Compound & System & Method & Remark & Result \\
\hline
an adlayer of atomic P on Si-terminated Mo5Si3(110) & 1.01 nm² cell & rev-vdW-DF2 & not checked against measurements; lies above a mixture of thinner and denser layers in rev-vdW-DF2 & average formation energy per adsorbate at a coverage of 9.9 nm⁻², relative to gas-phase PH₃ and H₂ -0.69 eV \\
an adlayer of atomic P on Co(0001) & 0.85 nm² cell & optB88-vdW//rev-vdW-DF2 & not checked against measurements & average formation energy per adsorbate at a coverage of 14.1 nm⁻², relative to gas-phase PH₃ and H₂ -1.01 eV; average formation energy per adsorbate at a coverage of 16.5 nm⁻², relative to gas-phase PH₃ and H₂ -0.85 eV; average formation energy per adsorbate at a coverage of 18.8 nm⁻², relative to gas-phase PH₃ and H₂ -0.75 eV \\
H* adlayer on a tetragonal MoSi₂(110) slab (Mo/Si termination) & 1.25 nm² cell & r2SCAN+rVV10//rev-vdW-DF2 & not checked against measurements; the surface itself rearranges & E_form per adsorbate (mean, 16.8 nm⁻², H₂(g) reference) -0.19 eV \\
Br adlayer on the Si-terminated Mo₃Si(110) surface & 1.35 nm² cell & RPBE//rev-vdW-DF2 & not checked against measurements; the surface itself rearranges; at best metastable in rev-vdW-DF2 & E_form per adsorbate (mean, 11.1 nm⁻², Br₂(g) reference) -0.46 eV \\
adlayer of RuCp on Ru(10-11) & 1.59 nm² cell & optB88-vdW//rev-vdW-DF2 & not checked against measurements & E_f per adsorbate at 4.4 nm⁻² (average, referenced to Ru(s), CH₄(g) and H₂(g)) 4.94 eV \\
atomic hydrogen on the Si-terminated (011) face of PtSi (axes b < a < c) & 1.58 nm² cell & r2SCAN+rVV10//rev-vdW-DF2 & not checked against measurements & E_form per adsorbate (mean, 0.6 nm⁻², H₂(g) reference) -0.82 eV; E_form per adsorbate (mean, 2.5 nm⁻², H₂(g) reference) -0.83 eV; E_form per adsorbate (mean, 5.1 nm⁻², H₂(g) reference) -0.81 eV; E_form per adsorbate (mean, 7.6 nm⁻², H₂(g) reference) -0.54 eV; E_form per adsorbate (mean, 10.1 nm⁻², H₂(g) reference) -0.41 eV; E_form per adsorbate (mean, 12.7 nm⁻², H₂(g) reference) -0.26 eV \\
an adlayer of N(CH3)2 on N-terminated ε-TaN(10-11) & 1.12 nm² cell & RPBE//rev-vdW-DF2 & not checked against measurements; a forced packing, past saturation & ΔEf per adsorbate at θ = 6.3 nm⁻² (ref. CH₄(g), NH₃(g), H₂(g)) 2.69 eV; ΔEf per adsorbate at θ = 7.1 nm⁻² (ref. CH₄(g), NH₃(g), H₂(g)) 3.26 eV \\
an adlayer of OH on Ni/Si-terminated NiSi(010) (axes b < a < c) & 1.16 nm² cell & r2SCAN+rVV10//rev-vdW-DF2 & not checked against measurements; the surface itself rearranges; lies above a mixture of thinner and denser layers in rev-vdW-DF2 & average formation energy per adsorbate at a coverage of 9.5 nm⁻², relative to gas-phase H₂O and H₂ -1.24 eV \\
atomic iridium on the Si-terminated (011) face of IrSi (axes b < a < c) & 1.57 nm² cell & RPBE//rev-vdW-DF2 & not checked against measurements; at best metastable in rev-vdW-DF2; lies above a mixture of thinner and denser layers in rev-vdW-DF2; may be far too high, as forms that rebuild the surface were set aside & mean formation energy per adsorbate under Ir-rich conditions (μ_Ir of the bulk solid) at 15.3 nm⁻² 0.48 eV \\
adsorbate layer of CH on Al₃Ti(110) with Al termination & 1.4 nm² cell & r2SCAN+rVV10//rev-vdW-DF2 & not checked against measurements; the surface itself rearranges & average formation energy per adsorbate at a coverage of 8.6 nm⁻², relative to gas-phase CH₄ and H₂ 1.61 eV \\
an adlayer of OH on Al-terminated Al3Ta(110) & 1.4 nm² cell & rev-vdW-DF2 & not checked against measurements; the surface itself rearranges; at best metastable in rev-vdW-DF2; lies above a mixture of thinner and denser layers in rev-vdW-DF2; may be far too high, as forms that rebuild the surface were set aside & average formation energy per adsorbate at a coverage of 17.2 nm⁻², relative to gas-phase H₂O and H₂ -1.22 eV \\
an adlayer of atomic Cl on Si/Ti-terminated C54-TiSi2(131) (axes a < b < c) & 1.11 nm² cell & rev-vdW-DF2 & not checked against measurements; the surface itself rearranges & E_form per adsorbate (mean, 6.3 nm⁻², Cl₂(g) reference) -2.36 eV; E_form per adsorbate (mean, 7.2 nm⁻², Cl₂(g) reference) -2.26 eV; E_form per adsorbate (mean, 10.9 nm⁻², Cl₂(g) reference) -1.84 eV \\
Mo adatoms on a Mo(111) slab & 1.2 nm² cell & optB88-vdW//rev-vdW-DF2 & not checked against measurements; a forced packing, past saturation & mean formation energy per adsorbate under Mo-rich conditions (μ_Mo of the bulk solid) at 18.3 nm⁻² 0.25 eV \\
Ni adlayer on the Si-terminated NiSi₂(111) surface & 1.15 nm² cell & optB88-vdW//rev-vdW-DF2 & not checked against measurements; the surface itself rearranges; lies above a mixture of thinner and denser layers in rev-vdW-DF2 & mean formation energy per adsorbate under Ni-rich conditions (μ_Ni of the bulk solid) at 7.8 nm⁻² -0.23 eV; mean formation energy per adsorbate under Ni-rich conditions (μ_Ni of the bulk solid) at 10.4 nm⁻² -0.28 eV \\
SiH₃ adsorbed on Co/Si-terminated CoSi(100) & 1.17 nm² cell & r2SCAN+rVV10//rev-vdW-DF2 & not checked against measurements; the slab's lower magnetic state isn't used & average formation energy per adsorbate at a coverage of 0.9 nm⁻², relative to gas-phase SiH₄ and H₂ -1.45 eV; average formation energy per adsorbate at a coverage of 1.7 nm⁻², relative to gas-phase SiH₄ and H₂ -1.49 eV; average formation energy per adsorbate at a coverage of 3.4 nm⁻², relative to gas-phase SiH₄ and H₂ -1.50 eV; average formation energy per adsorbate at a coverage of 4.3 nm⁻², relative to gas-phase SiH₄ and H₂ -1.46 eV; average formation energy per adsorbate at a coverage of 5.1 nm⁻², relative to gas-phase SiH₄ and H₂ -1.45 eV; average formation energy per adsorbate at a coverage of 6.0 nm⁻², relative to gas-phase SiH₄ and H₂ -1.20 eV \\
CHC overlayer on Ni(111) & 0.85 nm² cell & optB88-vdW//rev-vdW-DF2 & not checked against measurements & average formation energy per adsorbate at a coverage of 1.2 nm⁻², relative to gas-phase CH₄ and H₂ 2.61 eV; average formation energy per adsorbate at a coverage of 2.4 nm⁻², relative to gas-phase CH₄ and H₂ 2.61 eV; average formation energy per adsorbate at a coverage of 3.5 nm⁻², relative to gas-phase CH₄ and H₂ 2.66 eV; average formation energy per adsorbate at a coverage of 4.7 nm⁻², relative to gas-phase CH₄ and H₂ 2.71 eV; average formation energy per adsorbate at a coverage of 5.9 nm⁻², relative to gas-phase CH₄ and H₂ 2.93 eV; average formation energy per adsorbate at a coverage of 7.1 nm⁻², relative to gas-phase CH₄ and H₂ 3.07 eV \\
P adlayer on the Si-terminated CoSi₂(111) surface & 1.12 nm² cell & rev-vdW-DF2 & not checked against measurements & average formation energy per adsorbate at a coverage of 16.1 nm⁻², relative to gas-phase PH₃ and H₂ -0.49 eV \\
copper (111) substrate carrying an adsorbed layer of atomic nitrogen & 0.9 nm² cell & optB88-vdW//rev-vdW-DF2 & the surface itself rearranges & E_form per adsorbate (mean, 4.4 nm⁻², N₂(g) reference) 0.95 eV; E_form per adsorbate (mean, 6.7 nm⁻², N₂(g) reference) 0.97 eV \\
atomic Ti adlayer on Si-terminated TiSi(210) (b < c < a) & 0.97 nm² cell & RPBE//rev-vdW-DF2 & not checked against measurements; lies above a mixture of thinner and denser layers in rev-vdW-DF2; the program warned about an electronic state & mean formation energy per adsorbate under Ti-rich conditions (μ_Ti of the bulk solid) at 6.2 nm⁻² 0.65 eV; mean formation energy per adsorbate under Ti-rich conditions (μ_Ti of the bulk solid) at 8.2 nm⁻² 0.47 eV; mean formation energy per adsorbate under Ti-rich conditions (μ_Ti of the bulk solid) at 10.3 nm⁻² 0.39 eV; mean formation energy per adsorbate under Ti-rich conditions (μ_Ti of the bulk solid) at 12.3 nm⁻² 0.29 eV \\
adlayer of MeCp on Al/Sc-terminated Al3Sc(111) & 2.03 nm² cell & rev-vdW-DF2 & not checked against measurements; the surface itself rearranges & average formation energy per adsorbate at a coverage of 2.5 nm⁻², relative to gas-phase CH₄ and H₂ 5.10 eV; average formation energy per adsorbate at a coverage of 3.0 nm⁻², relative to gas-phase CH₄ and H₂ 5.24 eV; average formation energy per adsorbate at a coverage of 3.4 nm⁻², relative to gas-phase CH₄ and H₂ 5.44 eV; average formation energy per adsorbate at a coverage of 3.9 nm⁻², relative to gas-phase CH₄ and H₂ 5.80 eV \\
NH₂ on Al-terminated theta-CuAl₂(001) & 1.46 nm² cell & RPBE//rev-vdW-DF2 & not checked against measurements; the surface itself rearranges; at best metastable in rev-vdW-DF2; may be far too high, as forms that rebuild the surface were set aside & average formation energy per adsorbate at a coverage of 14.4 nm⁻², relative to gas-phase NH₃ and H₂ -0.08 eV \\
an adlayer of OH on Si-terminated ZrSi2(021) (axes c < a < b) & 0.92 nm² cell & RPBE//rev-vdW-DF2 & not checked against measurements; the surface itself rearranges; at best metastable in rev-vdW-DF2 & average formation energy per adsorbate at a coverage of 13.1 nm⁻², relative to gas-phase H₂O and H₂ -0.75 eV \\
Si-terminated HfSi(210) (unit cell with b < c < a) with an adsorbed layer of CH₃O & 1.07 nm² cell & RPBE//rev-vdW-DF2 & not checked against measurements; the surface itself rearranges; at best metastable in rev-vdW-DF2 & ΔEf per adsorbate at θ = 10.3 nm⁻² (ref. CH₄(g), H₂O(g), H₂(g)) 1.15 eV \\
an adlayer of atomic Cl on W(110) & 1.14 nm² cell & optB88-vdW//rev-vdW-DF2 & at best metastable in rev-vdW-DF2; lies above a mixture of thinner and denser layers in rev-vdW-DF2 & E_form per adsorbate (mean, 13.2 nm⁻², Cl₂(g) reference) -1.81 eV \\
an adlayer of atomic Ni on Ni-terminated δ-Ni2Si(100) (axes b < a < c) & 1.05 nm² cell & RPBE//rev-vdW-DF2 & not checked against measurements; the program warned about an electronic state & mean formation energy per adsorbate under Ni-rich conditions (μ_Ni of the bulk solid) at 3.8 nm⁻² -0.04 eV \\
ethylcyclopentadienyl on the Ir(111) surface & 1.61 nm² cell & r2SCAN+rVV10//rev-vdW-DF2 & not checked against measurements; a forced packing, past saturation & average formation energy per adsorbate at a coverage of 4.3 nm⁻², relative to gas-phase CH₄ and H₂ 7.05 eV \\
NH adsorbed on Si/Ti-terminated Ti₅Si₃(0001) & 1.44 nm² cell & optB88-vdW//rev-vdW-DF2 & not checked against measurements; its magnetic state may differ from rev-vdW-DF2's & average formation energy per adsorbate at a coverage of 2.1 nm⁻², relative to gas-phase NH₃ and H₂ -1.93 eV; average formation energy per adsorbate at a coverage of 4.2 nm⁻², relative to gas-phase NH₃ and H₂ -1.36 eV; average formation energy per adsorbate at a coverage of 6.3 nm⁻², relative to gas-phase NH₃ and H₂ -1.10 eV; average formation energy per adsorbate at a coverage of 8.3 nm⁻², relative to gas-phase NH₃ and H₂ -0.98 eV; average formation energy per adsorbate at a coverage of 10.4 nm⁻², relative to gas-phase NH₃ and H₂ -0.82 eV \\
adsorbed layer of SiF on Si-terminated MnP-type RhSi(011), indexed with b < a < c & 1.58 nm² cell & optB88-vdW//rev-vdW-DF2 & not checked against measurements & ΔEf per adsorbate at θ = 0.6 nm⁻² (ref. HF(g), SiH₄(g), H₂(g)) -1.81 eV; ΔEf per adsorbate at θ = 2.5 nm⁻² (ref. HF(g), SiH₄(g), H₂(g)) -2.06 eV; ΔEf per adsorbate at θ = 5.1 nm⁻² (ref. HF(g), SiH₄(g), H₂(g)) -1.98 eV; ΔEf per adsorbate at θ = 7.6 nm⁻² (ref. HF(g), SiH₄(g), H₂(g)) -1.78 eV; ΔEf per adsorbate at θ = 10.1 nm⁻² (ref. HF(g), SiH₄(g), H₂(g)) -1.59 eV \\
CN adsorbed on Ru/Si-terminated CsCl-type RuSi(110) & 0.97 nm² cell & optB88-vdW//rev-vdW-DF2 & not checked against measurements; the surface itself rearranges; at best metastable in rev-vdW-DF2; a forced packing, past saturation & ΔEf per adsorbate at θ = 14.4 nm⁻² (ref. CH₄(g), NH₃(g), H₂(g)) 3.66 eV \\
an adlayer of iPr-amd on Al/Ni-terminated NiAl(110) & 1.64 nm² cell, iPr-amd: N,N'-diisopropylacetamidinate & optB88-vdW//rev-vdW-DF2 & not checked against measurements; a forced packing, past saturation & ΔEf per adsorbate at θ = 2.4 nm⁻² (ref. CH₄(g), NH₃(g), H₂(g)) 6.29 eV \\
C₂H₅ adsorbed on Al/Rh-terminated RhAl(110) & 1.01 nm² cell & RPBE//rev-vdW-DF2 & not checked against measurements & average formation energy per adsorbate at a coverage of 1.0 nm⁻², relative to gas-phase CH₄ and H₂ 1.94 eV; average formation energy per adsorbate at a coverage of 3.0 nm⁻², relative to gas-phase CH₄ and H₂ 1.98 eV; average formation energy per adsorbate at a coverage of 4.0 nm⁻², relative to gas-phase CH₄ and H₂ 1.98 eV; average formation energy per adsorbate at a coverage of 4.9 nm⁻², relative to gas-phase CH₄ and H₂ 2.09 eV; average formation energy per adsorbate at a coverage of 5.9 nm⁻², relative to gas-phase CH₄ and H₂ 2.20 eV; average formation energy per adsorbate at a coverage of 6.9 nm⁻², relative to gas-phase CH₄ and H₂ 2.45 eV \\
atomic Br adlayer on the Sc/Si-terminated ScSi(010) surface (c < a < b) & 1.16 nm² cell & r2SCAN+rVV10//rev-vdW-DF2 & not checked against measurements; the program warned about an electronic state & E_form per adsorbate (mean, 0.9 nm⁻², Br₂(g) reference) -3.36 eV; E_form per adsorbate (mean, 2.6 nm⁻², Br₂(g) reference) -3.29 eV; E_form per adsorbate (mean, 3.4 nm⁻², Br₂(g) reference) -3.28 eV; E_form per adsorbate (mean, 5.2 nm⁻², Br₂(g) reference) -3.10 eV; E_form per adsorbate (mean, 6.0 nm⁻², Br₂(g) reference) -3.01 eV; E_form per adsorbate (mean, 6.9 nm⁻², Br₂(g) reference) -2.95 eV \\